Computed values

Cu2ZnSnO4 (space group P4mm), at a pressure of 4 GPa
functional: LDA+U
DOS near E_F (about ±0.2 eV): 0.329 states/eV per atom

Ag6InSn (space group P4/mmm)
functional: DFT (r2SCAN)
DOS near E_F (about ±0.2 eV): 0.295 states/eV per atom

BaSrNbTiO6 (space group P4mm), ε_biax = -2.4% in the (001) plane
functional: DFT (PBEsol)
DOS near E_F (about ±0.2 eV): 0.187 states/eV per atom
elastic strain energy: 20.33 meV/atom
average in-plane normal stress (+ tensile, − compressive): -10.83 GPa

VMo4 (space group Fmmm)
functional: DFT (PBE)
DOS near E_F (about ±0.2 eV): 0.557 states/eV per atom

ordered NiTe0.5Se0.5 (space group P-6m2)
functional: revTPSS
DOS near E_F (about ±0.2 eV): 0.635 states/eV per atom
mean carrier speed at the Fermi energy: 4.188 10⁵ m/s

CrCS (space group Pmn21), ε_biax = +0.8% in the (001) plane
functional: SCAN
DOS near E_F (about ±0.2 eV): 0.650 states/eV per atom
elastic strain energy: 0.841 meV/atom
average in-plane normal stress (+ tensile, − compressive): 1.513 GPa

GeSn2 (space group P-3m1)
functional: DFT (PBE)
DOS near E_F (about ±0.2 eV): 0.110 states/eV per atom

InSb (space group Immm)
functional: r2SCAN+D4
DOS near E_F (about ±0.2 eV): 0.364 states/eV per atom
mean carrier speed at the Fermi energy: 13.31 10⁵ m/s

Nb2VW3 (space group Cmmm)
functional: DFT (PBEsol)
DOS near E_F (about ±0.2 eV): 0.688 states/eV per atom

B11 TiCu
functional: DFT (PBEsol)
DOS near E_F (about ±0.2 eV): 0.600 states/eV per atom
mean carrier speed at the Fermi energy: 3.948 10⁵ m/s

B27 TiSi, ε_biax = -2.4% in the (100) plane
functional: DFT (PBE)
DOS near E_F (about ±0.2 eV): 0.323 states/eV per atom
elastic strain energy: 16.64 meV/atom
average in-plane normal stress (+ tensile, − compressive): -7.018 GPa

TiPtTe4 (space group P2/m)
functional: DFT (PBE)
DOS near E_F (about ±0.2 eV): 0.547 states/eV per atom
spin polarisation in the vicinity of the Fermi level: 26.06 %
largest local magnetic moment (spin contribution): 0.288 Bohr magnetons